1. Li2GaGeO3N [Pmn21]: hybrid DFT (HSE06) formation energy per atom -1.57 eV per atom
2. TiNbTe4 [P2/c]: r2SCAN+rVV10 atomic volume 27.6 Å3/atom
3. Ti4O5 [I4/m]: r2SCAN+U formation energy per atom -2.90 eV per atom
4. AgGaSi2As4 [I-42m], temperature: 300, grain: 50: Boltzmann equation in PET-MAD, on a structure that the potential relaxed and DFT didn't relative coherence contribution to the lattice thermal conductivity at 300 K (BTE, machine-learned potential) 1.46 %, four-phonon scattering fraction for heat-carrying phonons at 300 K (BTE, MLIP) 13.3 %, MFP below which phonons contribute 50% of κ_lat at 300 K (ML potential, BTE) 67.6 nm, 300 K lattice thermal conductivity (LTC) along a from the Peierls–Boltzmann equation using a machine-learned potential 7.51 W m⁻¹ K⁻¹, MLIP-BTE κ_l ∥ b at 300 K 7.51 W m⁻¹ K⁻¹, c-axis lattice thermal conductivity at 300 K from the Boltzmann transport equation with a machine-learned potential 5.34 W m⁻¹ K⁻¹
5. Na2PdH4 [P42/mnm]: DFT (r2SCAN) ρ_calc 2.87 g cm⁻³, E_compound − E_competing phases 8 meV/atom, cohesive energy per atom 2.53 eV per atom
6. Y3InN2 [P63/mmc], (10-10) face: DFT (r2SCAN) surface energy σ 1.08 J/m^2
7. BeAl2S4 [Fd-3m], temperature: 300: Boltzmann equation in the hybrid HSE06 average lattice thermal conductivity at 300 K (HSE06) 15.3 W m⁻¹ K⁻¹, lattice contribution to the thermal conductivity at 300 K, minimized over direction (Boltzmann equation, HSE06 hybrid functional) 15.33 W m⁻¹ K⁻¹, lattice thermal conductivity anisotropy ratio κ_max/κ_min at 300 K (BTE, HSE06) 1.00, average fractional linewidth Γ/ω at T = 300 K from the HSE06 phonon BTE 0.88 %, relative weight of the Wigner coherence term in κ_lat at 300 K (BTE with the HSE06 hybrid functional) 3.24 %
8. MgBe4TeSe4 [I-4], (120) surface: r2SCAN+rVV10 ionisation energy 6.08 eV
9. VCoB [P-62m]: DFT-PBEsol atomic volume 9.2 Å3/atom
10. tetragonal PdS: an optimally tuned hybrid (PBE-based) tuned fraction of short-range exact exchange 18.4 %, Wannier spread Ω of the orbital used for tuning 1.33 Å²
11. Zn2SiO4-II: derived from first-order quasi-harmonic phonons in HSE06 (with r2SCAN's k-mesh correction) relaxation strength for thermoelastic damping at 300 K from HSE06 1.04 parts per thousand
12. K8LiTe [P3m1]: DFT (r2SCAN) B_0 5 GPa
13. BeAl2Se4 [I-4]: r2SCAN+rVV10 total magnetic moment per atom 0.00 μB per atom
14. Mg2P2Se6 [P-31c]: r2SCAN with the gap of HSE06, with independent particles maximum principal long-wavelength index of refraction 2.68, E_0 (Wemple-DiDomenico model) 5.7 eV
15. FeAsO4 [Pbcn], temperature: 300: Boltzmann equation in r2SCAN+U (remark: without scattering by spins) average κ_lat (r2SCAN+U, 300 K) 12.0 W m⁻¹ K⁻¹, lattice thermal conductivity along the least conductive direction at 300 K (BTE, r2SCAN+U) 11.01 W m⁻¹ K⁻¹, κ_L,max/κ_L,min at 300 K from the r²SCAN+U phonon BTE 1.24
16. Sc6MoO12 [R-3]: AMSET without the carriers' screening of phonons (r2SCAN's bands fitted to HSE06's, with spin-orbit coupling) AMSET electron drift mobility at T = 900 K 0.0 cm2/V·s, AMSET power factor at 900 K and optimal electron doping 1.2 μW/(cm K²), Seebeck coefficient calculated with AMSET at 900 K and an electron concentration of 10¹⁹ cm⁻³ -595 μV/K, zT_max (n-type, 900 K, assumed κ_lat) 0.11, electron drift mobility along the second-best axis at T = 900 K from AMSET 0.0 cm2/V·s, intrinsic electron–polar-phonon scattering rate at 900 K 17.6 per ps
17. C40 TaGe2: DFT (r2SCAN) spin polarization of the current (negative for minority spin) 0.00 %, smallest principal value of the plasma frequency tensor 3.82 eV, largest plasma energy ħω_p along any direction 3.88 eV, ρ_0λ 17.4 10⁻¹⁶ Ω m², ρλ along the best axis 16.4 10⁻¹⁶ Ω m², resistivity–mean free path product along the least favorable axis 19.8 10⁻¹⁶ Ω m²
18. IrTeSe [Pnma], temperature: 300: Boltzmann equation in PET-MAD, on a structure that the potential relaxed and DFT didn't mean LTC at 300 K (phonon Boltzmann equation, machine-learned force field) 14.66 W m⁻¹ K⁻¹, lattice thermal conductivity along the most conductive direction at 300 K from the Boltzmann transport equation with a machine-learned potential 25.51 W m⁻¹ K⁻¹, smallest principal value of the MLIP-based BTE lattice thermal conductivity tensor at 300 K 8.33 W m⁻¹ K⁻¹, max-to-min anisotropy ratio of the phonon thermal conductivity at 300 K from BTE calculations with a machine-learned force field 3.06, MLIP-BTE average κ_lat at 300 K with no isotope scattering 15.07 W m⁻¹ K⁻¹, average fractional linewidth Γ/ω at T = 300 K from the phonon BTE with an ML potential 0.30 %
19. V3NiB5 [Cmcm]: DFT (r2SCAN) 300 K resistivity of 8-nm-wide square nanowires calculated with the r²SCAN functional 30.9 μΩ-cm
20. FePtO2 [R-3m]: r2SCANh (remark: the magnetic order is undecided) total magnetic moment per atom 0.00 μB per atom
21. CaLa2PdAu5In3 [I-4m2]: DFT (r2SCAN) ρ_calc 10.83 g cm⁻³, E_compound − E_competing phases 73 meV/atom, cohesive energy per atom 3.90 eV per atom, density of states at the Fermi energy 0.53 per eV per atom
22. Li6Al2Si [P-3m1]: DFT (r2SCAN) intrinsic resistivity at 300 K 22.4 μΩ-cm
23. CuBSe2 [Pna21]: DFT (r2SCAN) formation energy per atom -0.18 eV per atom
24. Ba2AlTaO6 [Fm-3m], (100) surface: DFT (r2SCAN) surface energy σ 1.31 J/m^2
25. MgCdGeO4 [P4122]: hybrid DFT (HSE06) atomic volume 11.4 Å3/atom
26. MgCd2ZnSb4 [P21], temperature: 600, bands: hse06, carriers: electrons, doping: 19: phonons at Γ and the response to a field (r2SCAN) static permittivity entered in the AMSET transport calculation 26.1, effective polar optical phonon energy ħω_po 14 meV
27. Si6As [Pnma]: DFT (r2SCAN) formation energy per atom 0.09 eV per atom
28. MoAs2Te2 [P3m1]: r2SCAN+rVV10 formation energy per atom -0.17 eV per atom
29. TlSbS2 [P-1], temperature: 300: Boltzmann equation in the hybrid HSE06 average fractional linewidth Γ/ω at T = 300 K from the HSE06 phonon BTE 9.36 %
30. Cr3VO6 [R-3]: r2SCAN+U+rVV10 max. atomic moment 2.44 Bohr magnetons, J_s 0.00 T, magnetic energy difference ΔE = E_other − E_FM (lowest-energy other order) -36 meV per magnetic atom
31. cubic Laves phase YCo2 [Fd-3m]: DFT (r2SCAN) ρ_calc 7.44 g cm⁻³, E_compound − E_competing phases 51 meV/atom, cohesive energy per atom 4.61 eV per atom, density of states at the Fermi energy 1.05 per eV per atom
32. CsGe8H [P21/m]: HSE06 with independent particles electronic contribution to the relative permittivity from HSE06 bands at the independent-particle level 12.14, absorption coefficient α at λ = 193 nm from the HSE06 band structure 159.21 per μm